First-principles data

When S2 Se2 Te2 Zr3 in P$\bar{3}$m1 (biaxial ε$_{∥}$ = -2%, (0001) plane) is calculated with LAK, the theoretical bandgap energy is 0.00 eV.
We ran r2SCAN meta-GGA on Cu2 S4 Si1 Sr1 in I$\bar{4}$ and found that its volume per atom is 21.2 Å3/atom.
When ordered Nb$_{0.25}$Ta$_{0.75}$B in Pmm2 is calculated with DFT (PBEsol), the volume per atom is 11.1 Å3/atom.
We ran MS-B86bl on I1 O6 Pb1 Sc1 in P312 and found that its volume per atom is 15.2 Å3/atom.
When Pb7STe6 in R-3m is calculated with DFT (PBEsol), the theoretical lowest direct band-gap energy E$_{dir}$ is 0.544 eV.
We ran SCAN on stannite Ag2ZnSiSe4 in I-42m and found that its theoretical lowest direct band-gap energy E$_{dir}$ is 0.821 eV.
When La4 O7 Pd1 in C2/m (under uniaxial strain of +1% in the [001] direction) is calculated with PET-OMAD-S (machine-learned potential), the strain-induced change in total energy is 0.508 meV/atom and the uniaxial stress σ (positive in tension) is 0.602 GPa.
When Ba6 Ca1 Mg4 Sr5 in C2/m (biaxial ε$_{∥}$ = -1%, (010) plane) is calculated with DFT (PBEsol), the average DOS within approximately ±0.4 eV of the Fermi level is 1.253 states/eV per atom and the half-trace of the in-plane stress tensor (compression negative) is -0.193 GPa.
We ran rVV10 on C10H6Ga2F4N4 in C2/m (+3% uniaxial strain along [001], other dimensions held) and found that its theoretical bandgap energy is 3.70 eV.
When Al1 In1 Mg1 O6 Pb1 in R3 is calculated with MACE-MPA-0 (machine-learned potential) (remark: without LO-TO splitting), the highest-frequency Γ mode without LO–TO splitting is 598 cm⁻¹.
We ran HSE06 hybrid DFT on LiYbO2 in I41/amd (remark: 4f levels left out) and found that its theoretical lowest direct band-gap energy E$_{dir}$ is 6.276 eV.
We ran HSE06+BSE on Ba3 O4 Pb1 in Amm2 and found that its optical reflectance for 589 nm light is 17.86 % and its refractive index n (λ = 589 nm) is 2.464.
When Ge5 Mg2 O8 Zn1 in P4mm (pressure: 0.5 GPa) is calculated with r2SCAN+rVV10, the onset of the high-absorption region (α ≥ 10/μm) is 3.022 eV, the optical reflectance for 589 nm light is 21.08 %, the refractive index n (λ = 589 nm) is 2.690, the optical extinction coefficient at a wavelength of 589 nm is 0.129, the refractive index n (λ = 193 nm) is 1.700 and the optical extinction coefficient at a wavelength of 193 nm is 1.219.
We ran r2SCAN meta-GGA on Ag2InSeS2 in Cc and found that its theoretical density is 5.256 g/cc, its mean distance to the closest neighbouring atom is 2.493 Å, its a is 7.190 Å, its cell length b is 12.53 Å, its cell length c is 7.101 Å and its conventional unit cell angle β is 110.6 deg.
When F1 Ir1 Se1 in P3m1 (with the lattice vectors of IrSF) is calculated with r2SCAN+D3(BJ), the elastic constant C$_{33}$ is 91.52 GPa, the elastic constant C$_{44}$ is 37.16 GPa and the Poisson's ratio from the Hill-averaged bulk and shear moduli is 0.325.
We ran MEAM (force field) on WNi7 in Fm-3m and found that its polycrystalline longitudinal sound velocity is 6.159 km/s, its isotropic aggregate V$_{S}$ is 3.248 km/s and its Debye temperature from elastic constants is 479.8 K.